We ran DFT-LDA on MnRu2PtNi4 (P4/mmm) and found that its density of states within about 0.2 eV of the Fermi level is 1.496 states/eV per atom, its spin polarisation near the Fermi level is 12.17 % and its largest spin moment on one atom is 2.092 μB.